Relaxed structures from a DFT study of aniline adsorbed on α-cristobalite SiO2(101) with 4.9 NH2 per nm²

They can include metastable forms and reference structures, such as a clean host or a free molecule. Learned potentials proposed many of the starting structures, and made any amorphous part.

A slab (C6H31N9O56Si32), relaxed in r2SCAN+rVV10 with the first 40 atoms held:
134
Lattice="12.8567 0 0 -2.0524 12.6918 0 0 0 30" pbc="T T F"
H 7.08 2.814 5
H 3.353 5.987 5
H -0.375 9.16 5
H 8.755 12.333 5
H 1.73 0.184 5.474
H 10.859 3.357 5.474
H 7.132 6.53 5.474
H 3.405 9.703 5.474
O 5.86 1.102 6.332
O 2.133 4.275 6.332
O 11.262 7.448 6.332
O 7.535 10.621 6.332
Si 6.589 2.542 6.355
Si 2.862 5.715 6.355
Si -0.866 8.888 6.355
Si 8.264 12.061 6.355
Si 2.254 0.294 6.843
O 9.267 0.518 6.773
Si 11.383 3.467 6.843
O 5.539 3.691 6.773
Si 7.656 6.64 6.843
O 1.812 6.864 6.773
Si 3.929 9.813 6.843
O 10.941 10.037 6.773
O 0 2.816 6.898
O 9.129 5.989 6.898
O 5.402 9.162 6.898
O 1.675 12.335 6.898
Si 5.232 0.017 7.345
O 2.383 1.84 7.29
Si 1.505 3.19 7.345
O 11.512 5.013 7.29
Si 10.634 6.363 7.345
O 7.785 8.186 7.29
Si 6.907 9.536 7.345
O 4.058 11.358 7.29
O 7.806 2.577 7.414
O 4.078 5.75 7.414
O 0.351 8.923 7.414
O 9.48 12.096 7.414
Si 9.105 1.719 7.85
Si 5.374 4.892 7.85
Si 10.779 11.239 7.847
O 10.407 2.676 7.866
O 6.681 5.844 7.866
Si 1.649 8.065 7.852
O 2.955 9.018 7.865
O -0.774 12.192 7.865
O 5.269 0.653 8.824
O 1.542 3.829 8.822
O 10.647 6.989 8.835
O 6.95 10.166 8.827
O 8.923 1.144 9.35
O 5.151 4.329 9.347
O 10.573 10.661 9.339
O 1.449 7.5 9.353
Si 4.661 0.417 10.296
O 0.141 2.183 10.308
Si 0.934 3.594 10.293
Si 10.064 6.758 10.319
O 5.59 8.507 10.34
Si 6.34 9.939 10.297
O 1.843 11.685 10.322
O 9.28 5.341 10.356
O 3.635 1.613 10.638
O -0.08 4.802 10.634
O 5.305 11.131 10.622
O 9.047 7.953 10.705
Si 5.725 4.481 10.85
Si -1.697 10.843 10.835
Si 9.481 1.303 10.858
O 7.198 3.827 10.935
Si 2.02 7.667 10.859
O -0.231 10.182 10.95
O 10.955 0.675 11.024
O 3.496 7.024 10.972
O 9.563 2.855 11.312
O 5.854 6.03 11.308
O 2.13 9.217 11.306
O -1.574 12.398 11.255
O 5.858 0.442 11.383
Si 12.493 1.084 11.388
O 2.131 3.609 11.378
Si 8.707 4.226 11.378
O 11.265 6.776 11.4
Si 5.015 7.416 11.391
O 7.538 9.993 11.387
Si 1.28 10.596 11.382
O 8.484 0.488 11.85
Si 3.432 2.736 11.798
Si -0.276 5.916 11.802
Si 8.847 9.132 11.809
Si 5.095 12.245 11.791
O 4.742 3.694 11.867
O 1.03 6.875 11.869
O 10.163 10.072 11.851
N -0.078 1.729 12.936
N 1.464 11.264 12.939
N 8.862 4.854 12.966
N 5.225 8.07 12.955
H -0.319 2.705 13.084
H 8.473 5.78 13.1
H 5.011 9.058 13.075
H 1.272 12.255 13.06
N 3.181 1.996 13.309
N -0.524 5.182 13.314
N 4.846 11.522 13.301
H 7.599 11.998 13.253
N 8.552 8.603 13.399
H 2.207 1.89 13.574
H 11.378 5.042 13.618
H 7.61 8.28 13.595
H 3.895 11.461 13.638
H 12.476 1.192 13.739
H 8.546 4.255 13.717
H 4.855 7.548 13.737
H 1.11 10.744 13.729
H 9.253 8.087 13.908
H 5.547 11.551 14.028
H 9.199 1.556 14.113
H 3.761 2.252 14.092
H 0.116 5.313 14.078
H 8.395 10.843 14.169
N 7.894 11.724 14.18
C 10.001 1.363 14.817
C 10.499 0.055 14.93
H 10.15 3.394 15.464
C 10.541 2.388 15.576
C 9.486 12.506 15.839
H 9.883 11.501 15.933
C 11.578 2.146 16.474
C 12.066 0.85 16.6
H 11.995 2.951 17.065
H 0.017 0.639 17.291

A slab (C6H31N9O56Si32), relaxed in r2SCAN+rVV10 with the first 40 atoms held:
134
Lattice="12.8567 0 0 -2.0524 12.6918 0 0 0 30" pbc="T T F"
H 7.08 2.814 5
H 3.353 5.987 5
H -0.375 9.16 5
H 8.755 12.333 5
H 1.73 0.184 5.474
H 10.859 3.357 5.474
H 7.132 6.53 5.474
H 3.405 9.703 5.474
O 5.86 1.102 6.332
O 2.133 4.275 6.332
O 11.262 7.448 6.332
O 7.535 10.621 6.332
Si 6.589 2.542 6.355
Si 2.862 5.715 6.355
Si -0.866 8.888 6.355
Si 8.264 12.061 6.355
Si 2.254 0.294 6.843
O 9.267 0.518 6.773
Si 11.383 3.467 6.843
O 5.539 3.691 6.773
Si 7.656 6.64 6.843
O 1.812 6.864 6.773
Si 3.929 9.813 6.843
O 10.941 10.037 6.773
O 0 2.816 6.898
O 9.129 5.989 6.898
O 5.402 9.162 6.898
O 1.675 12.335 6.898
Si 5.232 0.017 7.345
O 2.383 1.84 7.29
Si 1.505 3.19 7.345
O 11.512 5.013 7.29
Si 10.634 6.363 7.345
O 7.785 8.186 7.29
Si 6.907 9.536 7.345
O 4.058 11.358 7.29
O 7.806 2.577 7.414
O 4.078 5.75 7.414
O 0.351 8.923 7.414
O 9.48 12.096 7.414
Si 9.105 1.72 7.847
Si 10.779 11.239 7.847
O 10.407 2.676 7.866
Si 5.374 4.892 7.85
O 6.681 5.844 7.866
Si 1.65 8.065 7.853
O 2.954 9.018 7.865
O -0.774 12.193 7.865
O 5.276 0.654 8.823
O 1.541 3.819 8.827
O 10.648 6.992 8.834
O 6.937 10.174 8.824
O 8.918 1.139 9.343
O 5.155 4.329 9.348
O 10.577 10.661 9.34
O 1.455 7.496 9.353
Si 4.677 0.413 10.298
O 0.143 2.178 10.331
Si 0.941 3.586 10.302
Si 10.071 6.751 10.319
O 5.604 8.494 10.335
Si 6.341 9.933 10.299
O 1.856 11.681 10.318
O 9.295 5.331 10.35
O 3.646 1.607 10.639
O -0.073 4.794 10.643
O 9.045 7.934 10.717
O 5.294 11.107 10.652
Si 9.475 1.297 10.849
Si 5.734 4.477 10.85
Si -1.691 10.838 10.837
O 7.209 3.824 10.929
Si 2.029 7.663 10.858
O -0.222 10.185 10.948
O 10.949 0.655 11.013
O 3.505 7.02 10.976
O 9.579 2.848 11.302
O 5.862 6.023 11.314
O 2.138 9.214 11.301
O -1.578 12.392 11.265
O 5.874 0.438 11.382
Si 12.482 1.073 11.395
O 2.137 3.595 11.387
Si 8.719 4.218 11.372
O 11.276 6.776 11.395
Si 5.026 7.413 11.394
O 7.553 9.99 11.369
Si 1.292 10.594 11.378
O 8.488 0.492 11.846
Si 3.445 2.727 11.8
Si -0.267 5.914 11.804
Si 8.849 9.125 11.808
O 10.171 10.058 11.847
Si 5.112 12.242 11.807
O 4.753 3.686 11.866
O 1.039 6.872 11.87
N 1.485 11.257 12.937
N -0.151 1.698 12.963
N 8.883 4.838 12.962
N 5.24 8.073 12.955
H 8.433 12.268 13.047
H -0.345 2.682 13.123
H 8.491 5.76 13.112
H 5.07 9.069 13.078
H 1.299 12.249 13.06
N 3.198 1.989 13.312
N -0.517 5.181 13.32
N 4.88 11.514 13.326
N 8.539 8.625 13.406
H 2.231 1.885 13.598
H 11.377 5.075 13.613
H 7.599 8.291 13.591
H 3.907 11.403 13.593
H 12.375 1.132 13.735
H 8.586 4.227 13.711
H 4.859 7.565 13.74
H 1.129 10.739 13.726
H 9.239 8.131 13.937
H 9.809 1.776 13.959
H 8.584 10.93 14.032
N 8.571 11.943 13.995
H 3.801 2.212 14.087
H 0.091 5.398 14.092
H 5.437 11.832 14.108
C 9.462 1.214 14.818
C 7.759 12.551 14.937
H 8.413 2.869 15.678
C 8.674 1.821 15.784
C 7.304 11.842 16.058
H 7.568 10.794 16.159
C 8.217 1.11 16.89
C 6.519 12.464 17.018
H 7.599 1.591 17.638
H 6.175 11.892 17.872

A slab (C6H31N9O56Si32), relaxed in r2SCAN+rVV10 with the first 40 atoms held:
134
Lattice="12.8567 0 0 -2.0524 12.6918 0 0 0 30" pbc="T T F"
H 7.08 2.814 5
H 3.353 5.987 5
H -0.375 9.16 5
H 8.755 12.333 5
H 1.73 0.184 5.474
H 10.859 3.357 5.474
H 7.132 6.53 5.474
H 3.405 9.703 5.474
O 5.86 1.102 6.332
O 2.133 4.275 6.332
O 11.262 7.448 6.332
O 7.535 10.621 6.332
Si 6.589 2.542 6.355
Si 2.862 5.715 6.355
Si -0.866 8.888 6.355
Si 8.264 12.061 6.355
Si 2.254 0.294 6.843
O 9.267 0.518 6.773
Si 11.383 3.467 6.843
O 5.539 3.691 6.773
Si 7.656 6.64 6.843
O 1.812 6.864 6.773
Si 3.929 9.813 6.843
O 10.941 10.037 6.773
O 0 2.816 6.898
O 9.129 5.989 6.898
O 5.402 9.162 6.898
O 1.675 12.335 6.898
Si 5.232 0.017 7.345
O 2.383 1.84 7.29
Si 1.505 3.19 7.345
O 11.512 5.013 7.29
Si 10.634 6.363 7.345
O 7.785 8.186 7.29
Si 6.907 9.536 7.345
O 4.058 11.358 7.29
O 7.806 2.577 7.414
O 4.078 5.75 7.414
O 0.351 8.923 7.414
O 9.48 12.096 7.414
Si 10.778 11.239 7.85
Si 9.104 1.719 7.851
O 10.408 2.673 7.866
Si 5.375 4.892 7.852
O 6.681 5.845 7.865
Si 1.649 8.065 7.852
O 2.954 9.018 7.865
O -0.773 12.191 7.865
O 5.267 0.653 8.824
O 1.537 3.829 8.823
O 10.665 7 8.825
O 6.941 10.175 8.823
O 10.572 10.675 9.349
O 8.908 1.155 9.356
O 5.171 4.325 9.352
O 1.446 7.501 9.352
Si 4.666 0.423 10.298
O 0.16 2.165 10.313
Si 0.934 3.587 10.295
O 9.3 5.327 10.319
Si 10.065 6.753 10.296
O 5.57 8.519 10.33
Si 6.344 9.938 10.297
O 1.842 11.693 10.334
O 3.643 1.62 10.641
O -0.092 4.784 10.644
O 9.023 7.936 10.646
O 5.318 11.136 10.645
Si 9.473 1.326 10.861
Si 5.731 4.494 10.861
Si 2.01 7.669 10.86
Si -1.716 10.84 10.854
O 10.944 0.69 11.011
O 7.206 3.851 10.985
O 3.486 7.031 10.982
O -0.241 10.202 10.972
O 9.559 2.871 11.327
O 5.844 6.047 11.302
O 2.117 9.221 11.307
O -1.616 12.387 11.314
O 5.872 0.45 11.376
Si 12.474 1.092 11.403
O 2.133 3.614 11.376
Si 8.724 4.26 11.391
O 11.261 6.782 11.38
Si 5.006 7.431 11.39
O 7.55 9.968 11.373
Si 1.277 10.604 11.391
Si 3.435 2.745 11.798
Si -0.288 5.915 11.796
Si 8.842 9.075 11.79
Si 5.109 12.257 11.8
O 8.481 0.522 11.876
O 4.742 3.705 11.873
O 1.018 6.875 11.866
O 10.155 10.024 11.852
N -0.131 1.778 12.939
N 8.932 4.938 12.944
N 5.228 8.089 12.948
N 1.482 11.261 12.952
H -0.31 2.771 13.064
H 8.79 5.939 13.055
H 5.052 9.082 13.079
H 1.286 12.251 13.082
N 3.183 1.999 13.309
N -0.534 5.181 13.313
N 8.594 8.348 13.313
N 4.868 11.531 13.319
H 7.612 8.224 13.544
H 8.65 11.595 13.468
H 2.208 1.888 13.57
H 11.352 5.075 13.587
H 3.894 11.407 13.575
H 8.531 4.451 13.733
H 4.877 7.57 13.741
H 1.134 10.736 13.741
H 9.095 0.687 13.813
H 12.435 1.256 13.755
H 3.748 2.278 14.095
H 0.041 5.46 14.092
H 9.09 8.736 14.102
H 10.835 10.693 14.142
H 5.423 11.834 14.108
C 9.105 11.913 14.401
N 9.259 0.661 14.813
C 10.339 11.408 14.789
C 10.503 0.174 15.193
H 8.994 1.525 15.26
C 10.941 11.828 15.971
H -0.952 11.433 16.269
C 11.112 0.592 16.382
C 12.342 0.075 16.763
H 10.615 1.331 17.003
H -0.059 0.418 17.685

A slab (C6H31N9O56Si32), relaxed in r2SCAN+rVV10 with the first 40 atoms held:
134
Lattice="12.8567 0 0 -2.0524 12.6918 0 0 0 30" pbc="T T F"
H 7.08 2.814 5
H 3.353 5.987 5
H -0.375 9.16 5
H 8.755 12.333 5
H 1.73 0.184 5.474
H 10.859 3.357 5.474
H 7.132 6.53 5.474
H 3.405 9.703 5.474
O 5.86 1.102 6.332
O 2.133 4.275 6.332
O 11.262 7.448 6.332
O 7.535 10.621 6.332
Si 6.589 2.542 6.355
Si 2.862 5.715 6.355
Si -0.866 8.888 6.355
Si 8.264 12.061 6.355
Si 2.254 0.294 6.843
O 9.267 0.518 6.773
Si 11.383 3.467 6.843
O 5.539 3.691 6.773
Si 7.656 6.64 6.843
O 1.812 6.864 6.773
Si 3.929 9.813 6.843
O 10.941 10.037 6.773
O 0 2.816 6.898
O 9.129 5.989 6.898
O 5.402 9.162 6.898
O 1.675 12.335 6.898
Si 5.232 0.017 7.345
O 2.383 1.84 7.29
Si 1.505 3.19 7.345
O 11.512 5.013 7.29
Si 10.634 6.363 7.345
O 7.785 8.186 7.29
Si 6.907 9.536 7.345
O 4.058 11.358 7.29
O 7.806 2.577 7.414
O 4.078 5.75 7.414
O 0.351 8.923 7.414
O 9.48 12.096 7.414
Si 9.105 1.72 7.846
Si 5.374 4.892 7.85
Si 10.779 11.239 7.848
O 10.407 2.676 7.866
O 6.681 5.844 7.866
Si 1.65 8.065 7.853
O 2.954 9.018 7.865
O -0.774 12.193 7.865
O 5.277 0.655 8.823
O 1.542 3.819 8.827
O 10.647 6.993 8.834
O 6.934 10.176 8.823
O 8.918 1.139 9.342
O 5.154 4.328 9.347
O 10.578 10.66 9.34
O 1.457 7.496 9.353
Si 4.681 0.412 10.298
O 0.148 2.176 10.331
Si 0.944 3.585 10.302
O 9.297 5.332 10.349
Si 10.074 6.752 10.319
O 5.611 8.494 10.339
Si 6.346 9.934 10.301
O 1.864 11.678 10.319
O 3.649 1.603 10.643
O -0.07 4.792 10.645
O 9.047 7.933 10.722
O 5.299 11.105 10.663
Si 9.479 1.3 10.846
Si 5.737 4.474 10.848
Si -1.687 10.836 10.836
O 7.212 3.822 10.923
Si 2.032 7.661 10.858
O -0.217 10.186 10.944
O 10.953 0.657 11.008
O 3.509 7.021 10.973
O 9.584 2.851 11.297
O 5.864 6.021 11.313
O 2.142 9.211 11.303
O -1.576 12.39 11.264
O 5.88 0.439 11.381
Si 12.485 1.071 11.394
O 2.142 3.594 11.385
Si 8.72 4.218 11.369
O 11.28 6.775 11.394
Si 5.03 7.41 11.393
O 7.562 9.994 11.366
Si 1.297 10.593 11.378
O 8.494 0.497 11.847
Si 3.448 2.726 11.802
Si -0.264 5.913 11.805
Si 8.854 9.126 11.811
O 10.18 10.052 11.848
Si 5.118 12.247 11.811
O 4.757 3.683 11.866
O 1.044 6.869 11.87
N 1.489 11.256 12.936
N -0.146 1.695 12.961
N 8.878 4.835 12.961
N 5.243 8.067 12.956
H 8.379 12.258 13.035
H -0.345 2.678 13.123
H 8.486 5.758 13.108
H 5.072 9.062 13.081
H 1.3 12.247 13.06
N 3.2 1.992 13.315
N -0.515 5.183 13.321
N 4.893 11.532 13.338
N 8.537 8.628 13.408
H 2.234 1.886 13.601
H 11.38 5.076 13.618
H 7.599 8.287 13.588
H 3.922 11.415 13.609
H 12.382 1.129 13.734
H 8.567 4.223 13.705
H 4.862 7.557 13.74
H 1.133 10.736 13.725
H 9.89 1.819 13.92
H 9.238 8.143 13.945
H 8.517 10.936 14.048
N 8.536 11.948 13.985
H 3.804 2.215 14.089
H 0.098 5.389 14.092
H 5.451 11.859 14.115
C 9.569 1.295 14.814
C 7.806 12.619 14.95
H 8.681 3.029 15.699
C 8.886 1.969 15.814
C 7.384 11.963 16.116
H 7.598 10.906 16.231
C 8.469 1.314 16.97
C 6.7 12.652 17.108
H 7.937 1.849 17.746
H 6.384 12.122 18
